Q: What does DFT-HSE06 give for SnGe<sub>5</sub>Se<sub>5</sub>Te (P3m1, No. 156) (at 1.5 GPa)?
A: The theoretical energy band gap is 0.6 eV.